When neutral hydrogen at an interstitial site (H_i) in La2AsTe (R-3m, rhombohedral) (28-atom cell, from the pure elements) is calculated with optB86b-vdW (remark: doubtful: it includes the strain energy of another functional's geometry), the defect formation enthalpy ΔH_f is -0.16 eV.
We ran MACE-MPA-0 (machine-learned potential) on a neutral silver vacancy (V_Ag) (5-fold site) in Ag2CuPO4 (P1, triclinic) (32-atom cell, from the pure elements) and found that its defect formation enthalpy ΔH_f is -0.23 eV.
When a neutral phosphorus vacancy (V_P) in ScPt5P (P4/mmm, tetragonal) (28-atom cell, from the pure elements) is calculated with DFT (LDA) (remark: doubtful: it includes the strain energy of another functional's geometry), the defect formation enthalpy ΔH_f is 3.55 eV.
We ran DFT (r2SCAN) on barium aluminum sulfide (P4/nbm, tetragonal) and found that its formation energy per atom is -1.75 eV per atom.
When a fluorine substitutional on phosphorus (F_P) in WC-type molybdenum monophosphide (12.5% F) is calculated with DFT (r2SCAN), the density of states within about 0.4 eV of the Fermi energy is 0.424 states/eV per atom.
We ran r2SCAN+SOC on a germanium substitutional on gallium (Ge_Ga) (site 2 of 3) in InGa3Sb4 (Pm, monoclinic) (1 in 12) (remark: doubtful: it includes the strain energy of another functional's geometry) and found that its energy of substitution is 1.14 eV.
We ran DFT-PBEsol on Au substituting for In in L12 Pt3In (Pm-3m) (1 in 8) and found that its energy of substitution is 2.02 eV.
We ran MVS on a (100) slab of AuSn4Sb2 (C2/m, monoclinic) (17.8 Å film) and found that its calculated band gap E_g is 0.00 eV.
When a palladium substitutional on lithium (Pd_Li) in LiLa2FeO6 (R-3, rhombohedral) (1 in 4) is calculated with hybrid DFT (HSE06) (remark: not the ground state), the calculated largest eigenvalue gap in the neighborhood of the Fermi level is 2.367 eV, the calculated gap between the highest occupied and lowest unoccupied levels is 2.367 eV, the net spin magnetisation per cell is 15 μB and the largest atomic spin magnetic moment is 3.352 μB.
We ran HSEsol on a (001) slab of CaMn4Ge6 (I-42m, tetragonal) (4.4 Å film) and found that its calculated band gap E_g is 0.00 eV.
We ran DFT (r2SCAN) on the (10-10) surface of Co2Ag (P-3m1) (6.8 Å film) and found that its net magnetization is 1.25 μ_B/atom.
We ran PET-OMat-S (machine-learned potential) on Y2Ag2TeS3 (Cm, monoclinic) and found that its bulk elastic modulus is 57 GPa.